formula & space group & system & functional & remark & result \\
\hline
cubic Mn$_7$Co & #225 & - & PBEsol+DMFT & - & largest paramagnetic-state d-shell local moment at long times 0.636 Bohr magnetons; largest equal-time local magnetic moment of any d shell 2.105 Bohr magnetons \\
orthorhombic LuZrCoNiAl & #25 & - & DFT-r2SCAN & - & density of states N(E) averaged over approximately E$_F$ ± 0.4 eV 0.821 states/eV per atom \\
MgCd2ZnTe4 & R3m & P substituting for Te (next to 1 Cd and 3 Zn), 1 in 16 & DFT-r2SCAN & - & lattice parameter a 4.481 Å; lattice constant c 44.71 Å; average distance from the impurity site to the 4 nearest atoms 2.413 Å; per-atom volume change ΔV/V$_0$ -2.304 % \\
rhombohedral Hg$_2$Zn$_6$S$_5$Se$_3$ & #160 & neutral Va$_{S}$ (site 1 of 5), 48-atom cell, μ$_i$ = μ$_i$(pure element) & DFT-PBEsol & - & formation energy E$_f$ 0.88 eV \\
tetragonal CuInSn$_2$ & #123 & neutral Sn$_{Cu}$, 32-atom host supercell & HSEsol & - & density of states N(E) averaged over approximately E$_F$ ± 0.4 eV 0.392 states/eV per atom \\
InGaBi2 & - & (110) film, about 13 Å thick (on the ordered crystal's own axes), with As for the outermost Bi & DFT-PBEsol & doubtful & density of states N(E) averaged over approximately E$_F$ ± 0.2 eV 0.422 states/eV per atom \\
B19 WIr & Pmma & (110) surface, 10.5 Å film & vdW-DF-C09 & doubtful: it includes the strain energy of another functional's geometry & surface energy γ 4.18 J m⁻² \\
Sn2Ge3Se2Te3 & R3m & - & DFT-PBEsol & - & E$_f$ -0.22 eV per atom \\